First-principles data

When the gas-phase reaction TaCl4(NHMe) → TaHCl4 + HN=CH2 is calculated with transition-state theory on PBE0-D3(BJ) (remark: not checked against measurements; the saddle lies below the separated products), the log10 of the high-pressure rate constant in s⁻¹ (400 °C) is -1.9.